Calculated properties

We ran GFN1-xTB (tight binding) on ZrW2SSe5 (space group #8) and found that its density of electronic states g(E) within roughly 0.2 eV on either side of the Fermi level is 0.333 states/eV per atom, its Voigt–Reuss–Hill shear modulus is 21.83 GPa, its Hill Young's modulus EH is 57.02 GPa and its ν (Hill average) is 0.306.